## H interstitial near where Al₂O₃ meets the (0001) face of Al₀.₂₅Ga₀.₇₅N, amorphous Al₂O₃ side of interface 1, 5.0 Å in, Al₀.₂₅Ga₀.₇₅N Ga face (0001), bonds to 1 O when q = +1, to 2 Al when q = -1
HISS results
remark: one site in one model; the H stays a proton, with its electrons on the stack's own atoms; its depth differs with its charge; the same calculation in HSE06 missed its lab check
effective U for charge state 0: -3.49 eV

## near-interface Ge dangling bond with two Si and one Ge back-bonds at SiO₂ on strain-relaxed Si₀.₇₅Ge₀.₂₅(001), in the Si₀.₇₅Ge₀.₂₅, 0.9 Å away from interface 1
DFT-r2SCAN results
remark: one site in one model; a lower electronic state wasn't relaxed; the same calculation in HSE06 failed its lab check on Si and SiC
effective U for charge state 0: 0.62 eV

## interstitial molecular O₂ in amorphous In-Ga-Zn-O with In:Ga:Zn of 1:2:1, site bordering a void, geometry at charge 0: spin-triplet O₂, both O atoms without metal bonds
HISS results
remark: a learned potential made the glass; not checked against measurements, and a related check on crystals missed; one site in one model
effective U of the defect: 0.22 eV

## interstitial molecular O₂ in amorphous InGaZnO₄, void-adjacent site, q = 0 geometry: triplet O₂, d(O–In) = 2.62 Å, no metal bond on the second O
HSE06 (relaxed in HSE06) results
remark: a learned potential made the glass; not checked against measurements, and a related check on crystals missed; one site in one model; includes a lasting rearrangement of the glass
effective U of the defect: -0.11 eV

## N on O's site in amorphous In-Ga oxide (In:Ga = 1:2), at an O site originally bonded to Ga at 1.81 Å, Ga at 1.86 Å, In at 2.06 Å
DFT-HSE06 results
remark: a learned potential made the glass; not checked against measurements, and a related check on crystals missed; a single hole may be bound too weakly; one site in one model
effective U of the defect: 0.51 eV

## single N-for-O substitution in amorphous-phase In₂O₃, mean over 8 sites with 4 In around the replaced O
DFT-HSE06 results
remark: a learned potential made the glass; not checked against measurements, and a related check on crystals missed; a single hole may be bound too weakly
effective U of the defect: -0.47 eV

## interstitial molecular O₂ in amorphous In-Ga-Zn-O with In:Ga:Zn of 2:1:1, site next to a void, relaxing at q = 0 to triplet O₂ with one O–Zn bond of 2.49 Å and no metal bond on the other O
HSE06 (relaxed in HSE06) results
remark: a learned potential made the glass; not checked against measurements, and a related check on crystals missed; one site in one model
effective U of the defect: 0.40 eV

## N vacancy near the interface of SiO₂ on Si₃N₄, at a depth of 5.0 Å in amorphous Si₃N₄ from interface 2, 3-fold coordinated by Si
DFT-HSE06 results
remark: one site in one model; this method missed its lab check
effective U for charge state 0: -1.07 eV